Simulation summary

According to r2SCAN meta-GGA, Al replacing Ni at the (011) twin boundary in NiSi with the MnP structure (solute at the most compressed Ni site of the GB, 1 atom per 0.66 nm²) (remark: not checked against measurements) has a segregation energy from a substitutional site in bulk NiSi (negative if bound) of -0.02 eV.